Calculations on Mn6Ti5Ge7O30 (P-1) with r²SCAN+U yield a bulk modulus of 139 GPa.
With r2SCAN, we obtain for NbWSi4 (P4/mmm) a bulk modulus of 206 GPa.